Computed values

## amorphous InGaZnO4 cooled from the melt at 270 K/ps, Zn atom (bonded to 4 O; 2.38 Å from the defect) at interstitial H (charge +1; as a hydroxyl; nearest metals Ga at 2.4 Å, Zn at 2.4 Å, Zn at 2.6 Å, Zn at 2.9 Å and Zn at 3.2 Å)
r2SCAN results
remark: such values missed their lab check; a learned potential made the glass
⁶⁷Zn quadrupole coupling constant (C_Q): -20.4 MHz
asymmetry η_Q of the quadrupole coupling tensor: 0.55